Formula  Case  Functional  Remark  Result
a-In–Ga–Zn–O with cation ratio In:Ga:Zn = 2:1:3  O atom (bonded to 1 In, 1 Ga and 1 Zn at 1.79 to 2.13 Å), melt-quench model no. 3, without defects  DFT-r2SCAN  such values missed their lab check; a learned potential made the glass  electric quadrupole coupling constant C_Q of the O-17 nucleus 4.67 MHz; EFG asymmetry parameter η 0.71
a-In-Zn-O (cation ratio In:Zn = 1:2)  O atom (bonded to 1 In and 3 Zn; 4.00 Å from the defect) at interstitial H (charge +1; as a hydroxyl; nearest metals Zn at 2.4 Å, Zn at 2.5 Å, Zn at 2.6 Å, Zn at 2.7 Å and In at 2.7 Å)  HSE06 on r2SCAN geometries  such values missed their lab check; a learned potential made the glass  electric quadrupole coupling constant C_Q of the O-17 nucleus -3.03 MHz
a-Ga-Zn-O (cation ratio Ga:Zn = 5:1)  O atom (bonded to 2 Ga and 1 Zn at 1.82 to 2.06 Å) (the lower in coupling of 2 such), melt-quench model no. 4, without defects  HSE06 on r2SCAN geometries  such values missed their lab check; a learned potential made the glass  electric quadrupole coupling constant C_Q of the O-17 nucleus -3.55 MHz
amorphous Ga-Zn oxide (Ga:Zn = 2:1)  O atom (bonded to 2 Ga and 1 Zn; to 2 Ga and 2 Zn without the defect; 2.47 Å from the defect) at interstitial H (charge -1; as a hydroxyl; nearest metals Ga at 2.4 Å, Zn at 2.5 Å, Zn at 2.6 Å, Zn at 2.6 Å and Ga at 2.7 Å)  LAK on r2SCAN geometries  such values missed their lab check; a learned potential made the glass; metals trap two of the electrons; includes a lasting rearrangement of the glass  electric quadrupole coupling constant C_Q of the O-17 nucleus 3.93 MHz
amorphous In-Ga-Zn oxide (In:Ga:Zn = 2:3:1)  O atom (bonded to 1 In and 3 Ga; 2.92 Å from the defect) at an O vacancy (charge 0; the missing O was bonded to 1 In, 1 Ga and 2 Zn; nearest metals Ga at 1.3 Å, Zn at 1.8 Å, Zn at 1.9 Å, In at 2.4 Å and In at 3.3 Å)  LAK on r2SCAN geometries  such values missed their lab check; a learned potential made the glass  electric quadrupole coupling constant C_Q of the O-17 nucleus -2.42 MHz
a-In-Ga-O (cation ratio In:Ga = 1:2)  O atom (bonded to 1 In and 2 Ga; 2.69 Å from the defect) (the higher in coupling of 2 such) at an O vacancy holding one H (charge +1; as H on metal; the missing O was bonded to 3 Ga; nearest metals Ga at 1.9 Å, Ga at 2.3 Å, Ga at 2.7 Å, Ga at 2.9 Å and Ga at 2.9 Å)  HSE06 on r2SCAN geometries  such values missed their lab check; a learned potential made the glass  electric quadrupole coupling constant C_Q of the O-17 nucleus 4.46 MHz
a-In-Zn-O (cation ratio In:Zn = 1:3)  O atom (bonded to 1 In and 3 Zn at 1.94 to 2.16 Å), melt-quench model no. 6, without defects  DFT-r2SCAN  such values missed their lab check; a learned potential made the glass  electric quadrupole coupling constant C_Q of the O-17 nucleus -1.54 MHz; EFG asymmetry parameter η 0.63
a-In-Zn-O (cation ratio In:Zn = 2:1)  O atom (neighbours In at 2.14 Å (which has 5 O), In at 2.19 Å (5 O), In at 2.31 Å (4 O), In at 2.54 Å (6 O); 2.1 Å from the defect) at an O vacancy (charge 0; the missing O was bonded to 3 In; nearest metals In at 1.9 Å, In at 2.0 Å, In at 2.5 Å, Zn at 3.0 Å and Zn at 3.1 Å)  DFT-r2SCAN  such values missed their lab check; a learned potential made the glass  electric quadrupole coupling constant C_Q of the O-17 nucleus 2.97 MHz; EFG asymmetry parameter η 0.34
a-Ga-Zn-O (cation ratio Ga:Zn = 1:1)  O atom (bonded to 2 Ga and 1 Zn at 1.83 to 1.96 Å), melt-quench model no. 8, without defects  DFT-r2SCAN  such values missed their lab check; a learned potential made the glass; the sign means little, as η is near 1  electric quadrupole coupling constant C_Q of the O-17 nucleus 4.70 MHz; EFG asymmetry parameter η 0.91
a-Ga-Zn-O (cation ratio Ga:Zn = 1:5)  O atom (bonded to 2 Ga and 2 Zn; 3.27 Å from the defect) at an O vacancy holding one H (charge -1; as H on metal; the missing O was bonded to 1 Ga and 2 Zn; nearest metals Ga at 1.5 Å, Zn at 1.5 Å, Zn at 1.9 Å, Zn at 3.1 Å and Zn at 3.2 Å)  LAK on r2SCAN geometries  such values missed their lab check; a learned potential made the glass; it may ionize in a larger cell; metals trap two of the electrons, and in HSE06 such forms are almost never as stable as charge +1; the sign means little, as η is near 1  electric quadrupole coupling constant C_Q of the O-17 nucleus 1.28 MHz
amorphous In-Ga oxide (In:Ga = 2:1)  O atom (bonded to 3 In and 1 Ga; to 2 In and 2 Ga without the defect; 3.44 Å from the defect) at interstitial H (charge -1; as H on metal; nearest metals In at 1.8 Å, In at 2.0 Å, Ga at 2.7 Å, In at 3.5 Å and In at 3.6 Å)  LAK on r2SCAN geometries  such values missed their lab check; a learned potential made the glass; usually not the lowest form at this charge; includes a lasting rearrangement of the glass  electric quadrupole coupling constant C_Q of the O-17 nucleus -2.28 MHz
a-In–Ga–Zn–O with cation ratio In:Ga:Zn = 3:1:1  O atom (bonded to 2 In and 1 Zn at 1.92 to 2.22 Å), melt-quench model no. 5, without defects  DFT-r2SCAN  such values missed their lab check; a learned potential made the glass  electric quadrupole coupling constant C_Q of the O-17 nucleus 5.45 MHz; EFG asymmetry parameter η 0.32